DFT (PBEsol) predicts that CsRbLi2Br2Cl2 (Amm2, No. 38) (remark: doubtful: the cell and its end members may not have kept one structure) has an enthalpy of mixing ΔH_mix from the Amm2 end members CsRbLi2Br4 and CsRbLi2Cl4 of 17.36 meV per atom.